Relaxed structures from a DFT study of the aqueous equilibrium [Ce(C3H2O4)2(H2O)4]⁻ + C3H2O4²⁻ ⇌ [Ce(C3H2O4)3(H2O)2]³⁻ + 2 H2O; ligand, in any protonation state: malonate

They can include metastable forms and fragments. Learned potentials proposed many of the starting structures.

A dissolved species (9 C, 1 Ce, 12 H and 15 O atoms, charge -3, doublet), relaxed in B3LYP-D4 in a continuum of water:
37
pbc="F F F"
Ce 0.209 -0.336 0.145
O 2.123 2.736 0.999
C 1.963 3.056 -0.222
O 2.712 2.655 -1.153
C 0.765 3.922 -0.574
C -0.471 3.092 -0.967
O -0.394 1.826 -0.887
O -1.487 3.714 -1.344
H 1.005 4.582 -1.421
H 0.477 4.554 0.279
O -0.773 -1.193 -1.946
C -1.933 -1.171 -2.476
O -2.211 -1.729 -3.56
C -3.035 -0.389 -1.754
C -3.212 -0.742 -0.275
O -2.19 -0.641 0.484
O -4.342 -1.09 0.128
H -3.986 -0.513 -2.284
H -2.745 0.674 -1.795
O 0.106 -1.426 2.389
C -0.057 -2.645 2.724
O -0.13 -3.042 3.909
C -0.186 -3.676 1.595
C 0.997 -3.665 0.622
O 1.234 -2.575 0
O 1.666 -4.71 0.474
H -1.087 -3.406 1.017
H -0.321 -4.678 2.014
O 2.046 0.046 -1.724
O -0.093 1.527 2.041
O 2.609 0.113 1.243
H 3.312 -0.204 0.657
H 2.354 0.976 -1.597
H 0.672 2.107 1.804
H 1.627 0.033 -2.599
H 2.629 1.104 1.169
H 0.147 1.112 2.884

A dissolved species (9 C, 1 Ce, 10 H and 14 O atoms, charge -3, doublet), relaxed in B3LYP-D4 in a continuum of water:
34
pbc="F F F"
Ce 0.172 -0.131 -0.226
O 0.75 -0.483 2.317
C 1.868 -1.021 2.057
O 2.395 -0.907 0.907
C 2.544 -1.879 3.1
C 2.129 -3.365 3.019
O 2.614 -4.126 3.892
O 1.346 -3.738 2.096
H 2.3 -1.518 4.109
H 3.637 -1.837 2.975
O -0.599 1.964 0.759
C -1.74 2.516 0.919
O -1.908 3.597 1.522
C -2.958 1.817 0.31
C -3.136 0.352 0.727
O -2.154 -0.442 0.539
O -4.233 -0.002 1.209
H -2.811 1.82 -0.784
H -3.867 2.382 0.542
O 1.553 1.48 -1.438
C 1.321 2.339 -2.354
O 2.215 2.979 -2.947
C -0.142 2.607 -2.724
C -0.927 1.361 -3.148
O -0.991 0.394 -2.316
O -1.481 1.352 -4.268
H -0.634 3.003 -1.82
H -0.192 3.365 -3.513
O -0.203 -2.715 0.174
O 1.455 -1.555 -2.072
H -1.105 -2.801 0.519
H 0.388 -3.053 0.904
H 1.23 -1.278 -2.974
H 1.165 -2.479 -2.014

A dissolved species (9 C, 1 Ce, 8 H and 13 O atoms, charge -3, doublet), relaxed in B3LYP-D4 in a continuum of water:
31
pbc="F F F"
Ce 0.12 -0.637 0.06
O -1.665 -1.729 1.327
C -2.755 -1.302 1.841
O -3.484 -1.985 2.589
C -3.183 0.127 1.493
C -2.164 1.204 1.887
O -0.964 1.059 1.476
O -2.553 2.176 2.569
H -3.284 0.178 0.395
H -4.155 0.35 1.947
O -1.278 0.261 -1.798
C -1.414 1.421 -2.315
O -2.133 1.658 -3.309
C -0.666 2.583 -1.654
C 0.842 2.365 -1.497
O 1.226 1.336 -0.844
O 1.626 3.202 -1.993
H -1.081 2.69 -0.638
H -0.852 3.508 -2.21
O 1.735 -0.646 1.893
C 2.985 -0.9 1.974
O 3.584 -1.102 3.051
C 3.782 -0.939 0.666
C 3.294 -1.993 -0.336
O 2.063 -1.961 -0.676
O 4.118 -2.816 -0.787
H 4.845 -1.095 0.88
H 3.656 0.043 0.18
O -0.852 -2.455 -1.69
H -1.25 -1.76 -2.248
H -0.145 -2.84 -2.231

A dissolved species (9 C, 1 Ce, 6 H and 12 O atoms, charge -3, doublet), relaxed in B3LYP-D4 in a continuum of water:
28
pbc="F F F"
Ce 0.371 0.034 0.401
O 0.264 0.214 -2.033
C -0.588 -0.174 -2.904
O -0.431 -0.048 -4.135
C -1.886 -0.807 -2.386
C -1.675 -2.007 -1.457
O -0.981 -1.815 -0.398
O -2.192 -3.101 -1.758
H -2.405 -0.031 -1.797
H -2.522 -1.095 -3.23
O 0.746 -0.832 2.646
C 1.527 -1.723 3.129
O 1.715 -1.893 4.351
C 2.251 -2.637 2.133
C 3.145 -1.888 1.136
O 2.59 -1 0.402
O 4.355 -2.185 1.073
H 1.474 -3.153 1.544
H 2.842 -3.384 2.674
O 0.952 2.39 0.416
C 0.296 3.457 0.153
O 0.752 4.607 0.315
C -1.119 3.294 -0.411
C -2.063 2.475 0.479
O -1.696 1.29 0.79
O -3.142 2.987 0.841
H -1.024 2.746 -1.363
H -1.556 4.278 -0.611

A dissolved species (9 C, 1 Ce, 10 H and 14 O atoms, charge -3, doublet), relaxed in B3LYP-D4 in a continuum of water:
34
pbc="F F F"
Ce -0.368 0.141 -0.395
O 1.057 1.358 1.187
C 1.458 1.337 2.399
O 2.609 1.664 2.758
C 0.438 0.894 3.457
C -0.71 1.909 3.543
O -1.783 1.657 2.897
O -0.527 2.948 4.216
H 0.934 0.824 4.433
H 0.051 -0.092 3.168
O -1.687 -1.569 -1.546
C -1.99 -1.755 -2.775
O -2.844 -2.58 -3.161
C -1.243 -0.921 -3.82
C -1.411 0.595 -3.657
O -1.141 1.101 -2.515
O -1.782 1.265 -4.643
H -0.167 -1.134 -3.697
H -1.549 -1.221 -4.828
O 0.815 -1.792 0.533
C 2.03 -2.186 0.526
O 2.41 -3.275 1.006
C 3.079 -1.249 -0.084
C 2.766 -0.776 -1.506
O 1.654 -0.175 -1.7
O 3.608 -0.977 -2.405
H 3.106 -0.349 0.554
H 4.063 -1.727 -0.058
O -1.986 -0.57 1.496
O -1.665 2.376 0.241
H -1.804 2.265 1.211
H -2.909 -0.664 1.214
H -1.962 0.234 2.097
H -2.551 2.445 -0.146

A dissolved species (9 C, 1 Ce, 8 H and 13 O atoms, charge -3, doublet), relaxed in B3LYP-D4 in a continuum of water:
31
pbc="F F F"
Ce 0.458 -0.097 0.073
O 1.955 1.761 0.88
C 2.058 2.764 0.097
O 2.936 2.854 -0.798
C 0.987 3.833 0.21
C -0.365 3.353 -0.353
O -0.534 2.102 -0.528
O -1.231 4.219 -0.596
H 1.28 4.753 -0.312
H 0.817 4.075 1.271
O -0.447 -0.821 -2.088
C -1.62 -1.026 -2.551
O -1.849 -1.649 -3.609
C -2.801 -0.448 -1.766
C -2.886 -0.92 -0.311
O -1.861 -0.737 0.431
O -3.948 -1.44 0.091
H -3.74 -0.673 -2.284
H -2.664 0.646 -1.738
O 0.581 -0.661 2.447
C 0.523 -1.756 3.103
O 0.636 -1.828 4.344
C 0.274 -3.045 2.311
C 1.247 -3.277 1.15
O 1.307 -2.379 0.242
O 1.921 -4.328 1.131
H -0.736 -2.955 1.873
H 0.288 -3.905 2.989
O 2.453 0.23 -1.648
H 2.798 1.14 -1.49
H 2.162 0.217 -2.572

A dissolved species (9 C, 1 Ce, 6 H and 12 O atoms, charge -3, doublet), relaxed in B3LYP-D4 in a continuum of water:
28
pbc="F F F"
Ce -0.177 0.504 0.08
O -1.165 -1.622 -0.575
C -0.674 -2.712 -1.032
O -1.363 -3.703 -1.347
C 0.85 -2.796 -1.169
C 1.475 -1.671 -2.001
O 1.25 -0.468 -1.628
O 2.181 -1.971 -2.985
H 1.134 -3.769 -1.583
H 1.265 -2.708 -0.15
O -1.758 1.917 -1.135
C -1.634 2.99 -1.82
O -2.598 3.673 -2.222
C -0.211 3.438 -2.175
C 0.694 3.672 -0.96
O 0.884 2.683 -0.169
O 1.213 4.795 -0.802
H 0.245 2.625 -2.765
H -0.248 4.344 -2.79
O 1.328 -0.552 1.694
C 1.122 -1.225 2.762
O 2.033 -1.647 3.503
C -0.333 -1.544 3.125
C -1.235 -0.31 3.247
O -1.33 0.451 2.222
O -1.841 -0.109 4.318
H -0.739 -2.159 2.304
H -0.367 -2.125 4.053

A dissolved species (9 C, 1 Ce, 12 H and 15 O atoms, charge -3, doublet), relaxed in B3LYP-D4 in a continuum of water:
37
pbc="F F F"
Ce 0.637 -0.224 -0.625
O -0.567 4.088 -1.567
C -0.691 4.775 -0.51
O -0.77 6.028 -0.482
C -0.734 4.049 0.85
C -0.933 2.552 0.712
O 0.111 1.824 0.645
O -2.107 2.105 0.634
H -1.546 4.49 1.446
H 0.219 4.261 1.36
O 0.302 -1.263 1.541
C 0.93 -1.256 2.654
O 0.639 -1.997 3.616
C 2.083 -0.261 2.814
C 3.163 -0.345 1.73
O 2.789 -0.249 0.511
O 4.353 -0.482 2.079
H 2.54 -0.376 3.803
H 1.642 0.748 2.745
O -2.899 -4.618 0.529
C -2.59 -3.537 -0.029
O -2.856 -2.386 0.435
C -1.814 -3.6 -1.358
C -0.304 -3.572 -1.097
O 0.317 -2.486 -1.368
O 0.249 -4.59 -0.635
H -2.057 -4.544 -1.865
H -2.095 -2.752 -1.993
O 0.295 1.691 -2.325
O 2.353 -0.521 -2.634
O -1.888 -0.215 -0.726
H -0.068 2.557 -1.984
H -2.118 0.573 -0.167
H 3.015 -1.214 -2.479
H -0.188 1.497 -3.142
H -2.28 -1.026 -0.287
H 2.869 0.277 -2.829

A dissolved species (9 C, 1 Ce, 10 H and 14 O atoms, charge -3, doublet), relaxed in B3LYP-D4 in a continuum of water:
34
pbc="F F F"
Ce 0.174 -0.122 -0.217
O 0.764 -0.473 2.323
C 1.876 -1.02 2.056
O 2.396 -0.913 0.902
C 2.553 -1.881 3.095
C 2.144 -3.368 3.005
O 2.657 -4.138 3.854
O 1.334 -3.731 2.101
H 2.305 -1.527 4.107
H 3.646 -1.833 2.974
O -0.604 1.976 0.757
C -1.746 2.53 0.9
O -1.92 3.622 1.481
C -2.96 1.817 0.296
C -3.132 0.359 0.734
O -2.15 -0.436 0.552
O -4.226 0.01 1.23
H -2.808 1.806 -0.797
H -3.872 2.383 0.516
O 1.553 1.487 -1.436
C 1.322 2.344 -2.354
O 2.215 2.993 -2.938
C -0.141 2.6 -2.736
C -0.915 1.345 -3.155
O -0.984 0.388 -2.313
O -1.455 1.32 -4.281
H -0.641 3.001 -1.838
H -0.19 3.35 -3.532
O -0.233 -2.701 0.193
O 1.453 -1.563 -2.059
H -1.131 -2.755 0.555
H 0.363 -3.041 0.917
H 1.145 -1.335 -2.95
H 1.208 -2.494 -1.942

A dissolved species with 12 outer waters (9 C, 1 Ce, 34 H and 26 O atoms, charge -3, doublet), relaxed in B3LYP-D4 in a continuum of water:
70
pbc="F F F"
Ce -0.671 0.262 0.094
O 0.717 0.798 2.229
C 1.674 0.031 1.925
O 1.767 -0.463 0.758
C 2.694 -0.377 2.964
C 2.476 -1.818 3.444
O 3.463 -2.414 3.958
O 1.329 -2.333 3.321
H 2.631 0.28 3.844
H 3.706 -0.295 2.544
O -1.879 2.144 1.119
C -3.068 2.589 1.08
O -3.358 3.801 1.224
C -4.222 1.611 0.823
C -3.904 0.158 1.132
O -3.018 -0.414 0.413
O -4.513 -0.42 2.064
H -4.454 1.69 -0.253
H -5.104 1.945 1.383
O 0.818 2.01 -0.794
C 0.877 2.873 -1.718
O 1.917 3.529 -1.986
C -0.385 3.161 -2.536
C -1.152 1.898 -2.897
O -1.746 1.285 -1.954
O -1.161 1.502 -4.091
H -1.031 3.781 -1.893
H -0.125 3.732 -3.432
O -0.707 -1.912 1.576
O -0.053 -1.353 -1.776
H -1.554 -2.164 2.024
H 0.008 -2.01 2.253
H -0.599 -1.395 -2.602
H 0.057 -2.272 -1.445
O 4.064 2.853 -0.409
H 3.291 3.102 -0.976
H 4.782 3.43 -0.706
O 5.945 -1.297 4.048
H 6.474 -1.944 4.537
H 5.036 -1.69 4.016
O 0.369 -3.689 -0.262
H 1.322 -3.431 -0.203
H -0.08 -3.108 0.397
O -3.776 -0.506 -2.37
H -3.104 0.216 -2.321
H -3.768 -0.826 -1.449
O 2.971 -2.796 -0.018
H 2.656 -1.941 0.36
H 3.35 -3.309 0.729
O -3.04 -2.569 2.835
H -3.42 -3.378 2.46
H -3.642 -1.836 2.535
O 1.109 -4.945 2.378
H 0.79 -4.759 1.475
H 1.146 -4.055 2.8
O 2.358 4.2 -4.662
H 2.199 4.008 -3.71
H 1.725 3.612 -5.132
O 0.514 2.531 -5.972
H -0.094 2.163 -5.28
H 0.952 1.756 -6.356
O 3.877 -4.481 2.084
H 2.966 -4.845 2.146
H 3.89 -3.823 2.81
O -1.607 -1.25 -4.035
H -2.459 -1.264 -3.549
H -1.454 -0.284 -4.166
O -5.927 4.692 1.029
H -5.851 5.657 1.045
H -4.994 4.364 1.099

A dissolved species with 12 outer waters (9 C, 1 Ce, 34 H and 26 O atoms, charge -3, doublet), relaxed in B3LYP-D4 in a continuum of water:
70
pbc="F F F"
Ce 0.593 0.736 -0.134
O 1.272 0.048 2.334
C 2.387 -0.42 1.937
O 2.875 -0.071 0.825
C 3.076 -1.473 2.777
C 2.491 -2.874 2.544
O 2.671 -3.727 3.455
O 1.896 -3.124 1.458
H 2.992 -1.225 3.843
H 4.143 -1.525 2.513
O 0.172 2.935 0.821
C -0.876 3.61 1.098
O -0.882 4.61 1.846
C -2.187 3.177 0.441
C -2.605 1.73 0.678
O -1.702 0.852 0.869
O -3.828 1.45 0.647
H -2.052 3.272 -0.651
H -3.004 3.845 0.733
O 1.866 2.306 -1.549
C 1.62 3.097 -2.512
O 2.484 3.817 -3.063
C 0.166 3.192 -3.004
C -0.474 1.823 -3.178
O -0.814 1.195 -2.123
O -0.619 1.352 -4.334
H -0.391 3.738 -2.226
H 0.127 3.758 -3.939
O -0.145 -1.774 0.215
O 1.711 -0.69 -1.989
H -0.892 -1.835 0.857
H 0.601 -2.27 0.628
H 1.154 -0.957 -2.757
H 2.175 -1.507 -1.685
O -1.367 0.365 5.708
H -1.027 -0.312 5.071
H -1.554 -0.132 6.518
O -0.4 -1.457 3.893
H -1.13 -1.646 3.271
H 0.24 -0.929 3.356
O 0.016 -1.359 -4.126
H -0.694 -1.641 -3.514
H -0.232 -0.426 -4.321
O 2.187 4.462 -5.75
H 1.516 3.815 -6.062
H 2.274 4.272 -4.788
O 1.706 -6.244 3.011
H 1.862 -6.712 3.844
H 2.052 -5.329 3.167
O -4.221 -1.159 -0.397
H -3.436 -1.247 -0.982
H -4.128 -0.261 -0.009
O 4.034 -3.193 5.757
H 4.277 -4.067 6.096
H 3.544 -3.377 4.917
O -2.355 -1.544 1.843
H -3.101 -1.829 1.284
H -2.209 -0.605 1.55
O -1.884 -1.37 -1.984
H -1.622 -0.427 -2.104
H -1.252 -1.686 -1.305
O 0.281 2.566 -6.59
H -0.066 2.155 -5.756
H -0.487 3 -6.991
O 3.058 -2.866 -1.015
H 2.844 -3.701 -1.458
H 2.68 -2.957 -0.109
O -5.773 3.32 0.202
H -6.572 2.797 0.041
H -5.062 2.65 0.359
